Computed values

DFT (r2SCAN) predicts that SrLaCuO4 (Fmm2) has a volume of 13 Å^3/atom.
PW91 predicts that BaSrTa$_{2}$O$_{6}$ (Fm$\bar{3}$m) has a DOS near E$_{F}$ (about ±0.2 eV) of 0.223 states/eV per atom.